DFT results

| compound | space group | case | functional | remark | elastic Debye temperature [K] |
|---|---|---|---|---|---|
| Pd₂KCs₃H₄ | #38 | - | r²SCAN | - | 126.5 |
| AgBaSeF | #129 | - | r²SCAN | - | 231.4 |
| BiIn₃Pd₂ | #42 | - | r²SCAN | - | 216.8 |
| Mo₃Al₂Nb₃ | #71 | - | PBEsol | - | 359.5 |
| Mn₂WGe | #123 | - | LDA | - | 426.6 |
| Zn₃Mg₃S₄Se₂ | #156 | - | PBEsol | - | 294.2 |
| FePdSrP₂ | #22 | - | PET-OMat-S (machine-learned potential) | - | 252.2 |
| γ-Ni₃Mo | - | - | r²SCAN | - | 468.6 |
| AlB2-type tungsten diboride | #191 | - | PBEsol | - | 572.5 |
| CaSF | #12 | - | HSEsol+SOC | - | 349.2 |
| Ga₃In₂P₅ | #8 | - | PET-OMat-S (machine-learned potential) | - | 354.8 |
| MgAg₂Cl₂Br₂ | #65 | - | r²SCAN | - | 174.6 |
| AlZnMg₂ | #99 | - | PET-OMat-S (machine-learned potential) | - | 259.8 |
| Sn₄Cu₂Ni | #12 | - | HSE06 | - | 281.1 |
| B5Al3PSb7 | Pmm2 | - | PET-OMAD-S (machine-learned potential) | - | 354.7 |
| Zr₂HfGaN₄ | #10 | in the ScHfZr₂N₄ lattice | r²SCAN | - | 516.7 |
| AlGaIn₃Sb₅ | #44 | - | PET-MAD-S 1.6 (machine-learned potential) | - | 216.3 |
| Ag2Te3 | Fdd2 | - | PBEsol | - | 126.5 |
| CsClF₆ | #166 | - | PBEsol | - | 128.1 |
| AlGaMgSe₃Te | #1 | - | HSE06 | - | 235.0 |
| Sn₄Ag₂Pd | #12 | - | PBEsol | - | 203.5 |
| Cu2N2C2SO | Pm | - | rev-vdW-DF2 | - | 173.7 |
| Sn₂SrTe₃ | #164 | - | r²SCAN | - | 213.7 |
| CdZn₄La₆Si | #65 | - | r²SCAN | - | 221.4 |
| LuI₃O₉ | #14 | - | PBEsol | - | 287.3 |
| NiCo₂SrF₈ | #10 | - | PBEsol | not the ground state | 349.5 |
| Zn2MnPN4 | Amm2 | - | r²SCAN | - | 634.5 |
| Au₃AgSb | #15 | - | PBEsol | - | 131.0 |
| NiPt₂Hf₃Si₃ | #156 | - | r²SCAN | - | 340.1 |
| ZrIr | P4/mmm | - | r²SCAN | - | 260.3 |
| chalcopyrite BeGeN₂ | - | - | PBEsol | - | 851.6 |
| SnSiO₄ | #65 | - | r²SCAN | - | 753.4 |